{"compound": "h-boron nitride", "space_group": "P63/mmc", "system": "Al-B pair (AlB–BN), at the measured lattice, charge -1, spin 1/2, about Cs symmetry, nucleus: B with 3 B at 1.62 to 1.82 Å and 1 Al at 1.91 Å, part of the defect and with the most spin", "method": "r2SCAN on HSE06 geometries", "remark": "in a test radical the isotropic part was over 25% off the all-electron value", "isotropic hyperfine parameter a for ¹¹B [MHz]": 187, "axial part b of the boron-11 hyperfine tensor (where A∥ = a + 2b) [MHz]": 33.0}